Calculated properties

We ran HSE06 on N_Al in 2H-AlN (charge -3, spin 1/2, about C1 symmetry, nucleus: Al with 4 N at 1.79 to 1.89 Å, 1.79 Å from the atom with the most spin) (remark: the isotropic part lacks core polarization) and found that its aluminum-27 A-tensor principal value closest to zero is 43.6 MHz, its ²⁷Al principal hyperfine constant Aii (middle in magnitude) is 44.6 MHz and its ²⁷Al principal hyperfine constant Aii (largest in magnitude) is 65.5 MHz.
We ran HSE06 on the O_i–O_i complex in alpha-Al2O3 (charge +2, spin 1, about C1 symmetry, nucleus: Al with 6 O at 1.83 to 2.00 Å, 1.86 Å from the atom with the most spin) (remark: the isotropic part lacks core polarization) and found that its aluminum-27 A-tensor principal value closest to zero is -8.42 MHz, its ²⁷Al principal hyperfine constant Aii (middle in magnitude) is -10.2 MHz and its ²⁷Al principal hyperfine constant Aii (largest in magnitude) is -10.6 MHz.